r²SCAN+SOC gives holes in Tb2O2Te [I4/mmm] a Seebeck coefficient at 600 K (doping 1e+18 per cm³) of 702 μV/K, a Seebeck coefficient at 600 K (doping 1e+19 per cm³) of 504 μV/K, a Seebeck coefficient at 600 K (doping 1e+20 per cm³) of 307 μV/K and a Seebeck coefficient at 600 K (doping 1e+21 per cm³) of 122 μV/K.

HSE06+SOC gives electrons in Y(CN2)F [P21/m] a Seebeck coefficient at 600 K (doping 1e+18 per cm³) of -616 μV/K, a Seebeck coefficient at 600 K (doping 1e+19 per cm³) of -418 μV/K, a Seebeck coefficient at 600 K (doping 1e+20 per cm³) of -225 μV/K and a Seebeck coefficient at 600 K (doping 1e+21 per cm³) of -71 μV/K.